Calculations on InGaAl2N3As in Pm with DFT-r2SCAN yield an avg. distance from Ga to its 2 NNs of 2.006 Å and an avg. distance from In to its 2 NNs of 2.130 Å.